Simulation summary

formula & space group & case & expt. & method & remark & result \\
\hline
tetragonal AlAuMg4 & I422 & - & - & BLYP+SOC & - & calculated electronic band gap 0.00 eV \\
monoclinic RhNaRb2I4Br2 & C2/m & 2 GPa & - & DFT-PBEsol & doubtful & static k value 10.2 \\
orthorhombic Ag3Ru3MoW & Amm2 & - & - & PET-OMAD-S (machine-learned potential) & without LO-TO splitting & highest optical phonon frequency at Γ 232 1/cm \\
trigonal MoCl6 & P-31m & - & - & PET-OMAD-S+D3(BJ) (machine-learned potential) & - & lowest zone-center optical phonon frequency (negative if imaginary) 76.60 1/cm \\
gamma-CuTi & - & under biaxial strain of -1.2% in the (100) plane & - & DFT-PBEsol & without LO-TO splitting & highest optical phonon frequency at Γ 316 1/cm \\
orthorhombic Zn2MgTe3 & Cmc2_1 & - & - & DFT-PBEsol & without LO-TO splitting & highest optical phonon frequency at Γ 247 1/cm \\
orthorhombic Ga2Se3 & Imm2 & - & Ga2Se3 (phase not stated): band gap = 2.0 eV & mTASK & - & calculated electronic band gap 2.04 eV \\
K2AlTlI6 & R3 & - & - & MVS & - & reciprocal of the direction-averaged inverse hole effective mass 1.352 m₀ \\
tetragonal BiSn2In2Sb & P-4m2 & - & - & PET-OMAD-S (machine-learned potential) & doubtful: the cell and its end members may not have kept one structure & excess enthalpy over a mechanical mixture of F-43m InSnBi and F-43m InSnSb -4.371 meV atom⁻¹ \\
tetragonal GaCuSc2 & P4/mmm & - & - & DFT-PBEsol & - & bulk elastic modulus 93 GPa \\
hexagonal Pd6Ge2Si & P-6 & - & - & DFT-HSE06 & - & mean density of states in a window of roughly ±0.2 eV centred on EF 0.164 states/eV per atom \\
cubic Cd8PdNi3 & Pm-3m & lattice fixed to that of Ni3PdIn8 & - & DFT-r2SCAN & - & average distance from each atom to its closest neighbor 2.683 Å; mean distance between the cadmium site and the 10 closest atoms 2.946 Å \\
tetragonal CuRhHfSi2 & I-4m2 & - & - & DFT-r2SCAN & - & mean density of states in a window of roughly ±0.2 eV centred on EF 0.415 states/eV per atom; free-carrier plasma energy averaged over all directions 3.860 eV; basal-plane Drude plasma energy ħω_p 3.684 eV; c-axis unscreened plasma energy 4.191 eV; mean ρ0 × λ over crystal directions 15.91 10⁻¹⁶ Ω m²; ab-plane ρ × λ 16.92 10⁻¹⁶ Ω m² \\
anti-CdI2-type Ta2C & - & shear strain of +3.6% between the [11-20] and [1-100] directions & - & HISS & doubtful & average vF 5.324 10⁵ m/s \\
tetra-auricupride (CuAu) & - & +1% [100] uniaxial strain & - & DFT (LDA) & - & mean density of states in a window of roughly ±0.2 eV centred on EF 0.262 states/eV per atom; average vF 11.06 10⁵ m/s \\
La2PTe & R-3m & - & - & DFT-r2SCAN & - & density 5.864 g/cm^3; average distance from each atom to its closest neighbor 3.071 Å; lattice parameter along the a axis 4.373 Å; unit cell dimension c 22.38 Å; mean distance between the phosphorus site and the 6 closest atoms 2.996 Å \\
cubic BiAu4Sr4Sb3 & P-43m & - & - & DFT-PBEsol & - & mean density of states in a window of roughly ±0.4 eV centred on EF 0.121 states/eV per atom; Hill shear modulus 18.14 GPa; Hill-averaged Young's modulus 49.08 GPa; Γ-point frequency of the computational cell's topmost phonon branch 153.0 1/cm; excess enthalpy over a mechanical mixture of F-43m SrAuBi and F-43m SrAuSb 1.439 meV atom⁻¹; Poisson's ratio (Hill) 0.353 \\
monoclinic WCaO4 & P2/c & - & - & DD-RSH-CAM & - & calculated electronic band gap 6.08 eV \\
cubic AuScGe & F-43m & +1.6% [111] uniaxial strain & - & PET-OMAD-S (machine-learned potential) & - & E_strained − E_unstrained 2.187 meV atom⁻¹; longitudinal stress in uniaxial tension (+) or compression (−) 2.214 GPa \\
orthorhombic GaNi2Y2 & Immm & ε_biax = +1.5% in the (001) plane, all other strains zero & - & DFT-PBEsol & - & lowest zone-center optical phonon frequency (negative if imaginary) 123.3 1/cm \\
RbHgBiF6 & P312 & - & - & DFT-r2SCAN & without LO-TO splitting & highest optical phonon frequency at Γ 415 1/cm \\
orthorhombic Nb2HfSi6 & C222 & - & - & MS2 & - & ΔEf -0.43 eV/atom \\
monoclinic Ga2MnS2O2 & C2 & - & - & mBJ & not the ground state & calculated electronic band gap 2.76 eV \\
monoclinic WMgS4 & P2/c & - & - & DFT-PBEsol & - & average volume per atom 20.0 Å³/atom \\